First-principles data

Q: What does PBEsol give for HfZr2S6 (P-3m1)?
A: The formation energy per atom is -1.37 eV atom⁻¹.

Task: estimate the PBEsol result for monoclinic In6Se7 (No. 11).
Answer: formation energy per atom -0.48 eV atom⁻¹

Task: estimate the PBEsol result for Sr2SbNbO6 (P4/mmm) (remark: doubtful: it includes the strain energy of another functional's geometry).
Answer: formation energy per atom -2.42 eV atom⁻¹

Q: What does PBE give for SiGe (Imm2)?
A: The formation energy per atom is 0.02 eV atom⁻¹.

Task: estimate the PBE result for monoclinic LaMn5Al7 (No. 5).
Answer: formation energy per atom -0.26 eV atom⁻¹

Task: estimate the revPBE result for ilmenite-type ZnSnO3 (R-3) (remark: doubtful: it includes the strain energy of another functional's geometry).
Answer: formation energy per atom -1.33 eV atom⁻¹

Task: estimate the LDA result for monoclinic ordered Sn0.5Si0.5O2 (No. 5).
Answer: formation energy per atom -2.25 eV atom⁻¹

Task: estimate the r2SCAN result for trigonal ordered Ga0.375Al0.625N (No. 156) (P3m1-ordered, unlike-pair fraction 12%) (remark: doubtful: it includes the strain energy of another functional's geometry).
Answer: formation energy per atom -1.30 eV atom⁻¹

Q: What does PET-OMat-S (machine-learned potential) give for trigonal In5AlN6 (No. 156)?
A: The formation energy per atom is -0.14 eV atom⁻¹.

Q: What does MACE-MPA-0 (machine-learned potential) give for hexagonal KZn4SbO3 (No. 187)?
A: The formation energy per atom is -1.04 eV atom⁻¹.

Task: estimate the PBE result for CoPtAl2 (Fm-3m).
Answer: formation energy per atom -0.76 eV atom⁻¹

Task: estimate the r2SCAN+D3(BJ)-ATM result for monoclinic Ga7P6As (No. 8).
Answer: formation energy per atom -0.51 eV atom⁻¹

Task: estimate the PBEsol result for FeCo2Ni (P4/mmm) (remark: doubtful: it includes the strain energy of another functional's geometry).
Answer: formation energy per atom -0.01 eV atom⁻¹

Q: What does rSCAN give for a sheet of Bi3Se4 (remark: doubtful: it includes the strain energy of another functional's geometry)?
A: The formation energy per atom is -0.31 eV atom⁻¹.

Q: What does LDA give for orthorhombic ordered Mg0.375Zn0.625O (No. 38)?
A: The formation energy per atom is -2.19 eV atom⁻¹.

Task: estimate the PBE+D3(BJ) result for trigonal MgAl2SiO6 (No. 164).
Answer: formation energy per atom -2.72 eV atom⁻¹

Q: What does r2SCAN give for orthorhombic WMn (No. 65) (remark: doubtful: it includes the strain energy of another functional's geometry)?
A: The formation energy per atom is 0.25 eV atom⁻¹.

Task: estimate the MACE-MPA-0 (machine-learned potential) result for orthorhombic TiMoN2 (No. 25).
Answer: formation energy per atom -0.94 eV atom⁻¹

Task: estimate the SevenNet-0 (machine-learned potential) result for trigonal NiRhCo (No. 156).
Answer: formation energy per atom 0.08 eV atom⁻¹

Q: What does PET-OMat-S (machine-learned potential) give for Cs2LiBiI6 (P4/mmm)?
A: The formation energy per atom is -1.13 eV atom⁻¹.

Q: What does r2SCAN give for monoclinic ZrGeO4 (No. 12)?
A: The formation energy per atom is -2.67 eV atom⁻¹.

Q: What does PBEsol give for monoclinic PtNi3SiGe3 (No. 6) (remark: doubtful: it includes the strain energy of another functional's geometry)?
A: The formation energy per atom is -0.44 eV atom⁻¹.

Task: estimate the MACE-MPA-0+D3(BJ) (machine-learned potential) result for tetragonal CdPbO2 (No. 99).
Answer: formation energy per atom -1.06 eV atom⁻¹

Q: What does rev-vdW-DF2 give for trigonal HfSnTe4 (No. 156)?
A: The formation energy per atom is -0.44 eV atom⁻¹.

Experiment gives SnTe (Fm-3m) a formation enthalpy of -61.3 kJ/mol (298 K).
Q: What does MACE-MPA-0 (machine-learned potential) give for orthorhombic SnTe (No. 63) (remark: doubtful: it includes the strain energy of another functional's geometry)?
A: The formation energy per atom is -0.27 eV atom⁻¹.

Task: estimate the MACE-MPA-0 (machine-learned potential) result for tetragonal Au2ZnGeS4 (No. 121).
Answer: formation energy per atom -0.22 eV atom⁻¹

Task: estimate the PBE+D3(BJ) result for rhombohedral ordered GaP0.2As0.8 (No. 160).
Answer: formation energy per atom -0.33 eV atom⁻¹

Task: estimate the LDA result for tetragonal CaAu2Se4 (No. 88).
Answer: formation energy per atom -0.61 eV atom⁻¹

Task: estimate the PET-OMat-S (machine-learned potential) result for trigonal ordered In0.5Ga0.5P0.5Sb0.5 (No. 156).
Answer: formation energy per atom -0.13 eV atom⁻¹

Q: What does PW91 give for Pt2PdNiSi4 (Pm) (remark: doubtful: it includes the strain energy of another functional's geometry)?
A: The formation energy per atom is -0.55 eV atom⁻¹.

Task: estimate the PBE result for orthorhombic Hf2ZrO6 (No. 71).
Answer: formation energy per atom -3.43 eV atom⁻¹

Task: estimate the MACE-MPA-0 (machine-learned potential) result for ZrTaSi2 (Pmmm).
Answer: formation energy per atom -0.35 eV atom⁻¹